First-principles data

Within r2SCAN+rVV10, Au2 K1 Rb1 Te2 (P-3m1) is found to have a mean Bader charge (Rb) of 0.79 e, a mean Bader charge (K) of 0.80 e, a mean Bader charge (Au) of -0.43 e and a mean Bader charge (Te) of -0.36 e.
Within r2SCAN+rVV10, Co(C2H8N2)(C2O4) (P-1) is found to have a nearest neighbours (N–H) of 1.02 Å, a nearest neighbours (H–C) of 1.09 Å, a nearest neighbours (C–O) of 1.25 Å and a nearest neighbours (Co–O) of 2.10 Å.